Simulation summary

[r2SCAN] Sc₅Mg (space group Cm, No. 8): states at the Fermi level = 0.96 per eV per atom
[r2SCAN] InGa₂F₉ (space group P321, No. 150): bulk modulus = 29 GPa